DFT (PBEsol) predicts that monoclinic CsUO$_{3}$Br (P2$_{1}$/m, #11) (uniaxially strained by +3% along [010]) has an energy relative to the unstrained cell of 5.101 meV/atom and a uniaxial stress, positive in tension of 2.261 GPa.